Calculated properties

With PBEsol, we obtain for 2H-SiC (space group P63mc) (+1.5% shear strain between [1-100] and [11-20]) a strain energy of 1.425 meV atom⁻¹ and a τ_shear of 2.943 GPa.

Calculations on rock-salt aluminum nitride ((110) biaxial strain, ε = -3%) with SG4 yield a strain energy of 34.14 meV atom⁻¹ and an average of the two in-plane principal stresses (tension taken as positive) of -23.11 GPa.